{"formula": "Ca-Ag-In compound CaAg2In", "sg": "P63/mmc, No. 194", "case": "(10-10) slab, slab thickness = 12.3 Å", "xc": "hybrid DFT (HSE06)", "density of states within about 0.2 eV of the Fermi energy [states/eV per atom]": 0.384}
{"formula": "Ir-Al compound IrAl3", "sg": "P42/mnm, No. 136", "case": "(100) slab, slab thickness = 6.5 Å", "xc": "r²SCAN+D3(BJ)", "calculated band-gap energy [eV]": 0.0}